Simulation summary

| compound | symmetry | theory | result |
|---|---|---|---|
| Pr6Mg23C | Fm-3m, cubic | DFT (r2SCAN) | formation energy from the elements -0.13 eV per atom |
| Co2FePdSe6 | R3, rhombohedral | DFT (r2SCAN) | Vzz(Fe) 6.99 ×10²¹ V/m²; asymmetry parameter of the electric field gradient at Fe 0.00 |
| Rb2Cr3As3 | Amm2 | DFT (r2SCAN) | bulk modulus 31 GPa |
| ScMg2Au | Cmcm, orthorhombic | DFT (r2SCAN) | mean Sc Bader volume 14.9 Å3; mean Mg Bader volume 9.7 Å3; mean Au Bader volume 45.1 Å3 |
| Pd4Pt5Ga4 | I4/m, tetragonal | DFT (r2SCAN) | gallium 4p occupation number per atom 2.1; EF-referenced center of mass of the occupied Ga 4p partial DOS -4.48 eV |
| Sb2SeSI2 | Pm | r²SCAN+rVV10 shifted to the HSE06 gap | RI at 589 nm (36° from the c axis) 2.96; refractive index at 589 nm for light polarized at 35° to a 3.98; real part of the refractive index for E ∥ b at 589 nm 4.18 |
| Ga4Al2Sn | P-1, triclinic | DFT (r2SCAN) | shortest Ga–Ga distance 2.59 Å; shortest Al–Al distance 2.68 Å; shortest Ga–Sn bond length 2.96 Å |
| Ac2MgVO6 | R-3, rhombohedral | r²SCAN+U | energy above the convex hull 0.0 meV/atom; crystallographic density Dx 8.33 g/cm^3; E_form (SOC) -3.356 eV per atom |
| PdPt2F9 | C2, monoclinic | DFT (r2SCAN) | C44 5.1 GPa; C55 42.5 GPa; C66 16.4 GPa; C15 22.6 GPa; C25 -7.3 GPa; C35 9.4 GPa |
| quaternary Heusler TiFeCoSn | - | DFT (r2SCAN) | Ti 3d partial density of states at the Fermi level per eV per Ti atom 0.28; Fe 3d partial density of states at the Fermi level per eV per Fe atom 0.38; Co 3d partial density of states at the Fermi level per eV per Co atom 0.36; Sn 5s partial density of states at the Fermi level per eV per Sn atom 0.008; Sn 5p partial density of states at the Fermi level per eV per Sn atom 0.12 |
| Sc2AgGa2 | C2/m, monoclinic | DFT (r2SCAN) | average Bader charge of Sc 1.53 e; average Bader charge of Ag -0.96 e; average Bader charge of Ga -1.04 e |
| USnS3 | Pnma, orthorhombic | r²SCAN+rVV10 | average volume per atom 27.2 Å^3/atom |
| Gd3NCl6 | P-1, triclinic | DFT (r2SCAN) | hole effective mass at 15° from [1−10] 6.2 m₀; hole effective mass at 9° from [011] 13 m₀; hole effective mass at 2° from [11−1] 18 m₀ |
| Gd3Zn11 | Immm, orthorhombic | DFT (r2SCAN) | density of states at the Fermi level 0.44 per eV per atom |
| NaLi3V4O12 | C2 | DFT (r2SCAN) | formation energy from the elements -2.52 eV per atom |
| SrMg4Sn2 | P4_2/mnm, tetragonal | DFT (r2SCAN) | Fermi-level density of states g(EF) in the presence of SOC 0.38 per eV per atom |
| ScMg5In2 | Amm2, orthorhombic | DFT (r2SCAN) | shortest Sc–In bond length 3.04 Å; shortest Mg–Mg distance 3.06 Å; shortest Mg–In bond length 3.09 Å |
| Fe5Ga | Cmmm, orthorhombic | DFT (r2SCAN) | maximum ρλ over the transport axes 13.1 ×10⁻¹⁶ Ω m²; transport spin polarisation 73 % |
| PdAu2Sb4 | C2/m, monoclinic | DFT (r2SCAN) | bulk modulus 84 GPa |
| YRhAu2 | I4/mmm, tetragonal | DFT (r2SCAN) | L* 78; a* value -4; CIELAB yellow-blue coordinate b* 8; C* 9 |
| C24H14F12N4O8Rh2 | P-1, triclinic | r²SCAN+rVV10 shifted to the HSE06 gap | calculated onset–gap separation (E_onset − E_gap) 0.00 eV; photon energy at which the direct absorption coefficient reaches 10 μm⁻¹ 1.46 eV; α at 589 nm (direct transitions only) 0.00 per μm; η_max of an ideal 0.5 μm thick solar cell (direct transitions only) 20.8 % |
| SrCrThN4 | P21/m | r²SCAN + spin-orbit coupling | spin-splitting energy ΔE (VB) 0.00 meV; linear spin-splitting coefficient for holes 0.00 eV Å; conduction band spin-splitting energy 0.00 meV; spin-splitting coefficient α for conduction electrons 0.00 eV Å |
| Y4ZnSeS2 | P2/m, monoclinic | DFT (r2SCAN) | shortest Y–S bond length 2.78 Å; shortest Y–Zn bond length 2.83 Å; shortest Y–Se bond length 2.88 Å |
| antiperovskite trisodium oxybromide | - | DFT (r2SCAN) | electron DOS effective mass 0.33 m₀; effective density of states for electrons at room temperature 4.8e+18 cm⁻³; gap to the next-higher conduction band 2.71 eV; effective mass (holes) 5.6 m₀; mh* (DOS) 9.4 m₀; Nv at room temperature 7.2e+20 cm⁻³ |